Task: estimate the r2SCAN+U result for CuTi2O2(PO4)2 (space group P21/c).
Answer: band strength A of the most intense infrared absorption 3424 km/mol per formula unit, volume-normalised total infrared band strength 119.43 km/mol per Å³, IR intensity ratio I_max/ΣI 17 % and highest Γ-point phonon frequency without LO–TO splitting 1137 cm-1

Q: What does r2SCAN+U give for NiSb2O6 (space group P42/mnm)?
A: The band strength A of the most intense infrared absorption is 1951 km/mol per formula unit, the volume-normalised total infrared band strength is 62.61 km/mol per Å³, the IR intensity ratio I_max/ΣI is 31 % and the highest Γ-point phonon frequency without LO–TO splitting is 797 cm-1.

Q: What does r2SCAN give for the magnesium mercury cadmium sulfide Mg2HgCdS4 (space group I-42m)?
A: The band strength A of the most intense infrared absorption is 881 km/mol per formula unit, the volume-normalised total infrared band strength is 14.36 km/mol per Å³, the IR intensity ratio I_max/ΣI is 32 % and the highest Γ-point phonon frequency without LO–TO splitting is 343 cm-1.

Task: estimate the r2SCAN result for the strontium iron tantalum oxide Sr2FeTaO6 (space group P21/c).
Answer: band strength A of the most intense infrared absorption 2854 km/mol per formula unit, volume-normalised total infrared band strength 111.27 km/mol per Å³, IR intensity ratio I_max/ΣI 21 % and highest Γ-point phonon frequency without LO–TO splitting 833 cm-1